Computed values

With r²SCAN on r²SCAN+rVV10 geometries, we obtain for a C atom (bonded to 3 H and Al; C-Al 1.97 Å; one of 2 alike) of intact adsorbed AlMe3 on F-covered Si(100)-p(2×1) with all dimers doubly occupied (one F per dimer Si) (0.85 nm⁻² coverage) (remark: at best metastable, as a reacted form is lower) a ground-state Bader charge of C of -0.73 e, a Q_Bader of C (final state, incl. core-hole charge) of -1.35 e, a screening electrons gained by the adsorbate with the core hole (Bader count, which overstates charge transfer) of 0.11 and a spread of the C 1s initial-state shifts across like atoms (highest minus lowest) of 0.06 eV.